Be4Si11H21 (P-1) | r²SCAN with independent particles and HSE06's gap, where absorption reaches 1 per μm (remark: by direct transitions alone, 0.25 eV above the indirect gap) | photon energy at which absorption reaches 1 per μm: 3.30 eV
samarium copper oxide (SmCuO3) (R-3c) | r²SCAN+U with independent particles and r²SCAN+U's gap, where absorption reaches 1 per μm (remark: by direct transitions alone, 0.28 eV above the indirect gap) | photon energy at which absorption reaches 1 per μm: 1.16 eV
tantalum tungsten rhenium sulfide (TaW2ReS8) (Amm2) | r²SCAN with independent particles and HSE06's gap, where absorption reaches 1 per μm (remark: by direct transitions alone, 0.77 eV above the indirect gap) | photon energy at which absorption reaches 1 per μm: 2.27 eV
manganese niobium oxide (Mn3NbO8) (P1), gap: HSE06, wavelength: 163, thickness: 500 | r²SCAN with independent particles and HSE06's gap, where absorption reaches 1 per μm (remark: by direct transitions alone, 0.45 eV above the indirect gap) | photon energy at which absorption reaches 1 per μm: 2.61 eV
Mo2O5Cl2 (Cmc2_1) | r²SCAN with independent particles and HSE06's gap, where absorption reaches 1 per μm | photon energy at which absorption reaches 1 per μm: 3.35 eV
Ba2ZrPoO6 (Fm-3m) | r²SCAN with independent particles and HSE06's gap, where absorption reaches 1 per μm | photon energy at which absorption reaches 1 per μm: 4.04 eV
Cs6Lu8O12(O2)3 (P-1), gap: HSE06, wavelength: 589, thickness: 500 | r²SCAN with independent particles and HSE06's gap, where absorption reaches 1 per μm (remark: 0.31 eV above the gap) | photon energy at which absorption reaches 1 per μm: 3.63 eV
Ba7SrCaSi12O15(CN2)6N8 (P1), gap: own, wavelength: 546, thickness: 500 | r²SCAN with independent particles and PBE0's gap, where absorption reaches 1 per μm (remark: by direct transitions alone, 0.14 eV above the indirect gap) | photon energy at which absorption reaches 1 per μm: 5.87 eV